Calculated properties

We ran r2SCAN on Pd3Pt3SnSi2 [P-6] and found that its bulk modulus B0 is 193 GPa.
We ran r2SCAN+rVV10 on Sr₄Bi₂O [No. 139] and found that its mass per unit volume is 5.39 g/cm³, its energy above the convex hull of competing phases is 317 meV per atom and its E_coh per atom is 3.65 eV per atom.